Computed values

| Formula | Space group | System | Functional | Computed optical gap (first bright exciton, based on the G₀W₀ band gap) [eV] |
|---|---|---|---|---|
| layered α-lithium aluminate | - | gap: G0W0 | the Bethe-Salpeter equation (on r²SCAN's bands, from G0W0's gap) | 9.48 |
| rock-salt BaO | Fm-3m | gap: G0W0 | the Bethe-Salpeter equation (on r²SCAN's bands, from G0W0's gap) | 3.67 |
| K2Si2O5 | C2/c | gap: G0W0 | the Bethe-Salpeter equation (on r²SCAN's bands, from G0W0's gap) | 6.54 |
| KAgV2O6 | C2/c | - | the Bethe-Salpeter equation (on r²SCAN's bands, from G0W0's gap) | 2.70 |
| lithium chloride | P6_3mc, hexagonal | gap: G0W0 | the Bethe-Salpeter equation (on r²SCAN's bands, from G0W0's gap) | 8.13 |
| Al4As2O9 | Pbam, orthorhombic | gap: G0W0 | the Bethe-Salpeter equation (on r²SCAN's bands, from G0W0's gap) | 5.96 |
| YIn(BO3)2 | R-3 | - | the Bethe-Salpeter equation (on r²SCAN's bands, from G0W0's gap) | 6.66 |
| δ-aluminum oxyhydroxide | Pmn2_1, orthorhombic | gap: G0W0 | the Bethe-Salpeter equation (on r²SCAN's bands, from G0W0's gap) | 8.96 |
| CsB(OH)4·2H2O | Cc, monoclinic | gap: G0W0 | the Bethe-Salpeter equation (on r²SCAN's bands, from G0W0's gap) | 8.29 |
| Cs2SnP2O7 | P4bm | gap: G0W0 | the Bethe-Salpeter equation (on r²SCAN's bands, from G0W0's gap) | 5.61 |
| Cs2Ga2As2O7 | P-3m1 | gap: G0W0 | the Bethe-Salpeter equation (on r²SCAN's bands, from G0W0's gap) | 5.48 |
| K2MgBr2Cl2 | I4/mmm, tetragonal | - | the Bethe-Salpeter equation (on r²SCAN's bands, from G0W0's gap) | 6.87 |
| AlSi2O5(OH) | P-1 | gap: G0W0 | the Bethe-Salpeter equation (on r²SCAN's bands, from G0W0's gap) | 8.59 |
| Na32O15 | Im-3m, cubic | gap: G0W0 | the Bethe-Salpeter equation (on r²SCAN's bands, from G0W0's gap) | 1.52 |
| Al2(HPO3)3 | P63/m | gap: G0W0 | the Bethe-Salpeter equation (on r²SCAN's bands, from G0W0's gap) | 9.10 |
| K2Ga2As2O7 | Imm2, orthorhombic | gap: G0W0 | the Bethe-Salpeter equation (on r²SCAN's bands, from G0W0's gap) | 5.02 |